DFT results

* Ti<sub>3</sub>Co<sub>2</sub>Cu [P4/mmm], (001)-plane biaxial strain: +3%, cell clamped out of plane: DFT-PBEsol near-Fermi-level density of states (DOS, window half-width ≈ 0.2 eV) 1.196 states/eV per atom, electron spin polarization in an energy window around E<sub>F</sub> 0.29 %, highest spin moment of any atom 0.493 μB, elastic strain energy 26.10 meV per atom, avg. in-plane stress (+ = tension) 9.995 GPa
* NaCuS [P6<sub>3</sub>/mmc]: TASK reciprocal of the direction-averaged inverse hole effective mass 0.403 m0
* Mo<sub>6</sub>CoCu [Pm-3]: MACE-MPA-0 (machine-learned potential) polycrystalline longitudinal elastic wave velocity v<sub>l</sub> 6.288 km/s, aggregate shear-wave velocity V<sub>S</sub> 3.059 km/s, θ<sub>D</sub>^el 415.7 K
* Na<sub>2</sub>CdPbO<sub>4</sub> [I-42m]: MACE-MPA-0 (machine-learned potential) cell volume per atom 17.5 Å³ per atom
* CaMgZnAl [F-43m], pressure: 1.5 GPa: DFT (LDA) cell volume per atom 19.2 Å³ per atom
* Ta<sub>3</sub>VPt<sub>4</sub> [I4/mmm]: HISS cell volume per atom 15.4 Å³ per atom
* Lu<sub>2</sub>PdAg [P4/mmm], fixed Y<sub>2</sub>PdAg cell: hybrid DFT (HSE06) (remark: doubtful) average Fermi velocity 7.752 10⁵ m/s
* Zr<sub>2</sub>GaP [Cmcm]: hybrid DFT (HSE06) calculated band-gap energy 0.00 eV
* fcc palladium: AM05 near-Fermi-level density of states (DOS, window half-width ≈ 0.2 eV) 2.222 states/eV per atom, average Fermi velocity 2.984 10⁵ m/s, free-carrier plasma energy averaged over all directions 7.476 eV, directionally averaged resistivity–mean free path product 4.021 10⁻¹⁶ Ω m² [measured: plasma energy = 5.5 eV]
* Cu<sub>5</sub>InTe [P4/mmm]: hybrid DFT (HSE06) (remark: without LO-TO splitting) ω<sub>max</sub>(Γ) 179 1/cm
* InGa<sub>3</sub>Sb<sub>3</sub>As [P3m1]: DFT (r2SCAN) formation energy -0.22 eV atom⁻¹
* Pt<sub>3</sub>Pd<sub>3</sub>Ge<sub>2</sub>Si [Amm2]: DFT-PBEsol (remark: without LO-TO splitting) ω<sub>max</sub>(Γ) 351 1/cm